## V3Te4 (space group C2/m)
DFT (r2SCAN) results
mean Bader basin volume (V): 12.4 Å³
mean Bader basin volume (Te): 33.6 Å³

## LaInBi2 (space group P4/mmm)
r²SCAN+rVV10 results
mean Bader basin volume (La): 24.4 Å³
mean Bader basin volume (In): 27.2 Å³
mean Bader basin volume (Bi): 36.0 Å³